Relaxed structures from a DFT study of these cases:
- cleavage on the (0001) plane of TaSi2 (P6222); C40 structure
- the (0001) surface of TaSi2 (P6222); C40 structure, cut between atomic planes 2.19 Å apart, with Ta and Si outermost on both sides

They can include metastable forms, forms that only their symmetry keeps from distorting, and reference structures, such as a clean host or a free molecule. Many lattices were held, and may come from another functional. Learned potentials proposed many of the starting structures, and made any amorphous part.

A slab (18 Si and 9 Ta atoms), relaxed in r2SCAN with the first 6 atoms held:
27
Lattice="4.7774 0 0 2.3887 4.1374 0 0 0 32.2" pbc="T T F"
Ta 2.389 0 14.99
Si 4.777 1.31 14.99
Si 2.389 2.828 14.99
Si 3.643 0.655 17.175
Ta 1.194 2.069 17.175
Si 3.523 3.483 17.175
Si 7.162 4.134 6.746
Si 4.73 1.55 8.412
Si 2.44 2.584 8.413
Ta 4.778 4.136 8.443
Si 3.645 0.639 10.588
Si 3.521 3.496 10.587
Ta 1.194 2.068 10.665
Si 1.135 0.637 12.807
Ta 3.584 2.067 12.786
Si 6.031 3.499 12.805
Si 1.125 0.653 19.357
Ta 3.576 2.067 19.358
Si 6.03 3.48 19.368
Ta 2.373 0.002 21.542
Si 4.764 1.327 21.571
Si 2.389 2.82 21.554
Si 3.664 0.598 23.687
Ta 1.203 2.05 23.763
Si 3.54 3.478 23.794
Ta 3.706 1.942 25.763
Si 1.333 0.561 25.944

A slab (18 Si and 9 Ta atoms), relaxed in r2SCAN with the first 9 atoms held:
27
Lattice="4.7774 0 0 2.3887 4.1374 0 0 0 30" pbc="T T F"
Si 3.643 0.655 12.805
Ta 1.194 2.069 12.805
Si 3.523 3.483 12.805
Si 1.134 0.655 14.99
Ta 3.583 2.069 14.99
Si 6.032 3.483 14.99
Ta 2.389 0.001 17.175
Si 4.777 1.31 17.175
Si 2.389 2.828 17.175
Si 2.452 1.344 6.174
Si 4.714 2.794 6.174
Ta 0 0.001 6.372
Si 1.212 0.785 8.428
Si 5.955 3.354 8.428
Ta 3.583 2.069 8.47
Ta 2.389 0.001 10.629
Si 4.767 1.299 10.627
Si 2.399 2.839 10.627
Si 3.658 0.659 19.353
Ta 1.194 2.069 19.352
Si 3.508 3.48 19.353
Ta 3.583 2.069 21.51
Si 1.285 0.658 21.552
Si 5.881 3.481 21.552
Ta 0 0.001 23.608
Si 2.39 1.452 23.806
Si 4.776 2.686 23.806

A slab (18 Si and 9 Ta atoms), relaxed in r2SCAN with the first 6 atoms held:
27
Lattice="4.7774 0 0 2.3887 4.1374 0 0 0 32.2" pbc="T T F"
Ta 2.389 0 14.99
Si 4.777 1.31 14.99
Si 2.389 2.828 14.99
Si 3.643 0.655 17.175
Ta 1.194 2.069 17.175
Si 3.523 3.483 17.175
Si 0.003 0.002 6.745
Ta 2.388 0 8.443
Si 4.724 1.551 8.413
Si 2.436 2.587 8.409
Si 3.645 0.641 10.588
Si 3.521 3.497 10.588
Ta 1.194 2.069 10.664
Si 1.135 0.636 12.806
Ta 3.582 2.069 12.786
Si 6.03 3.5 12.807
Si 1.129 0.66 19.359
Ta 3.585 2.068 19.375
Si 6.043 3.48 19.353
Ta 2.401 0.007 21.523
Si 4.804 1.31 21.541
Si 2.375 2.842 21.562
Ta 1.195 2.045 23.746
Si 3.651 3.304 23.663
Si 3.555 0.728 23.776
Ta 2.418 3.917 25.714
Si 2.42 1.153 25.923

A slab (18 Si and 9 Ta atoms, net moment 1 μB), relaxed in r2SCAN with the first 9 atoms held:
27
Lattice="4.7774 0 0 2.3887 4.1374 0 0 0 30" pbc="T T F"
Si 3.643 0.655 12.805
Ta 1.194 2.069 12.805
Si 3.523 3.483 12.805
Si 1.134 0.655 14.99
Ta 3.583 2.069 14.99
Si 6.032 3.483 14.99
Ta 2.389 0.001 17.175
Si 4.777 1.31 17.175
Si 2.389 2.828 17.175
Si 2.466 1.369 6.161
Si 4.701 2.77 6.161
Ta 0 0.001 6.374
Si 1.216 0.784 8.425
Si 5.95 3.354 8.425
Ta 3.583 2.069 8.471
Ta 2.389 0.001 10.63
Si 4.769 1.297 10.626
Si 2.397 2.841 10.626
Si 3.658 0.656 19.354
Ta 1.194 2.069 19.35
Si 3.508 3.482 19.354
Ta 3.583 2.069 21.509
Si 1.287 0.662 21.556
Si 5.879 3.477 21.556
Ta 0 0.001 23.606
Si 2.418 1.452 23.819
Si 4.748 2.687 23.819

A slab (18 Si and 9 Ta atoms), relaxed in r2SCAN with the first 9 atoms held:
27
Lattice="4.7774 0 0 2.3887 4.1374 0 0 0 30" pbc="T T F"
Si 3.643 0.655 12.805
Ta 1.194 2.069 12.805
Si 3.523 3.483 12.805
Si 1.134 0.655 14.99
Ta 3.583 2.069 14.99
Si 6.032 3.483 14.99
Ta 2.389 0 17.175
Si 4.777 1.31 17.175
Si 2.389 2.828 17.175
Si 3.518 0.679 6.166
Si 3.643 3.459 6.165
Ta 5.968 2.069 6.34
Si 1.12 0.649 8.416
Ta 3.587 2.07 8.437
Si 6.049 3.49 8.416
Si 4.789 1.316 10.612
Si 2.379 2.821 10.613
Ta 4.778 4.136 10.617
Si 3.632 0.647 19.369
Ta 1.196 2.066 19.363
Si 3.535 3.486 19.369
Ta 3.571 2.063 21.545
Si 1.112 0.643 21.565
Si 6.039 3.491 21.565
Ta 2.392 0.018 23.641
Si 4.825 1.445 23.814
Si 2.348 2.72 23.817
